Hf₃TaGa₂ (Fmm2); r2SCAN; unscreened Drude plasma frequency ħω_p: 3.48 eV; minimum Drude plasma frequency over polarization directions: 3.08 eV; lowest-energy plasmon: 17.40 eV; solar absorptance α_s (opaque): 46 %; visible light transmittance of a 10 nm film: 29 %; width of the hyperbolic frequency range: 0.00 eV
YNiCuSn₂ (I4̄m2); r2SCAN; per-atom electron population of the occupied Y(4d) states: 2.1; occupied Y 4d band center relative to the Fermi level: -2.21 eV; per-atom electron population of the occupied Ni(3d) states: 9.0; occupied Ni 3d band center relative to the Fermi level: -1.64 eV; per-atom electron population of the occupied Cu(3d) states: 9.7; occupied Cu 3d band center relative to the Fermi level: -3.50 eV